Simulation summary

Compound & Symmetry & Method & Formation energy per O atom by the RPA [eV] \\
\hline
Sr$_7$Hf(BO$_3$)$_6$ & R$\bar{3}$, No. 148 & derived from the RPA on formation and cohesion (on r2SCAN's orbitals) & -5.63 \\
hafnium zirconium oxide (Hf$_3$ZrO$_8$) & I$\bar{4}$2m, No. 121 & derived from the RPA on formation and cohesion (on r2SCAN's orbitals) & -5.57 \\
karrooite (magnesium dititanate) & - & derived from the RPA on formation and cohesion (on r2SCAN's orbitals) & -5.11 \\
spinel cadmium indate & Fd$\bar{3}$m, No. 227 & derived from the RPA on formation and cohesion (on r2SCAN's orbitals) & -3.00 \\
ilmenite-type lithium niobate & - & derived from the RPA on formation and cohesion (on r2SCAN's orbitals) & -4.46 \\
palladinite (palladium oxide) & - & derived from the RPA on formation and cohesion (on r2SCAN's orbitals) & -1.13 \\
scheelite-type barium tungstate & I4$_1$/a, No. 88 & derived from the RPA on formation and cohesion (on r2SCAN's orbitals) & -4.21 \\